Calculated properties

Calculations on orthorhombic MnRh3Sc2 [Cmmm] with HSEsol yield a density of states within about 0.2 eV of the Fermi level of 0.245 states/eV per atom, a spin polarisation near the Fermi level of -2.43 % and a largest spin moment on one atom of 4.271 μB. With r²SCAN+rVV10, we obtain for a free-standing 2D crystal of hexagonal zirconium ditelluride [P63mc] (1 monolayer) a density of states within about 0.2 eV of the Fermi level of 0.257 states/eV per atom. Calculations on orthorhombic Cu2YZn(100) surface [Pnma] (t_film = 10.2 Å) with r²SCAN+SOC yield a density of states within about 0.2 eV of the Fermi level of 0.417 states/eV per atom. With rev-vdW-DF2, we obtain for orthorhombic GeIn2Pd5(100) surface [Pbam] (t_film = 11.2 Å) a density of states within about 0.2 eV of the Fermi level of 0.376 states/eV per atom. With DFT-PBEsol, we obtain for the (010) surface of BaSr2RhO5 [Immm] (8.9 Å film) a density of states within about 0.2 eV of the Fermi level of 0.365 states/eV per atom, a spin polarisation near the Fermi level of -35.14 % and a largest spin moment on one atom of 0.616 μB. With DFT-PBEsol, we obtain for tetragonal Al4V2Y(101) surface [I4/mmm] (t_film = 12.3 Å) a density of states within about 0.2 eV of the Fermi level of 0.871 states/eV per atom. With r²SCAN+rVV10, we obtain for orthorhombic Co3Si4Zr2(110) surface [Cmce] (t_film = 7.2 Å) a density of states within about 0.2 eV of the Fermi level of 0.699 states/eV per atom. Calculations on hexagonal Rh3Ta(0001) surface [P63/mmc] (t_film = 4.4 Å) with HISS yield a density of states within about 0.2 eV of the Fermi level of 0.693 states/eV per atom. With r²SCAN+SOC, we obtain for tetragonal C3Nb2Ta(100) surface [P4/nmm] (t_film = 6.3 Å) a density of states within about 0.2 eV of the Fermi level of 0.404 states/eV per atom. With DFT-PBEsol, we obtain for trigonal Co2CuNi3(0001) surface [P-3m1] (t_film = 6.1 Å) a density of states within about 0.2 eV of the Fermi level of 1.383 states/eV per atom and a largest spin moment on one atom of 1.777 μB. With DFT-PBEsol, we obtain for the (100) surface of Ti2WB2 [P4/mbm] (12.0 Å film) a density of states within about 0.2 eV of the Fermi level of 0.583 states/eV per atom. Calculations on the (100) surface of Cu8Se [I4/mmm] (7.8 Å film) with DFT-r2SCAN (remark: doubtful) yield a density of states within about 0.2 eV of the Fermi level of 0.292 states/eV per atom. Calculations on monoclinic C2Nb2V(001) surface [C2/m] (t_film = 22.1 Å) with DFT-PBEsol yield a density of states within about 0.2 eV of the Fermi level of 0.568 states/eV per atom. With DFT-r2SCAN, we obtain for tetragonal SbTaTi(100) surface [I4/mmm] (t_film = 6.0 Å) a density of states within about 0.2 eV of the Fermi level of 1.020 states/eV per atom. With DFT-PBEsol, we obtain for the (10-10) surface of YZrP2 [R-3m] (8.8 Å film) a density of states within about 0.2 eV of the Fermi level of 0.475 states/eV per atom. Calculations on tetragonal In2OSc4(001) surface [I4/mmm] (t_film = 22.6 Å) with DFT-HSE06 yield a density of states within about 0.2 eV of the Fermi level of 0.272 states/eV per atom.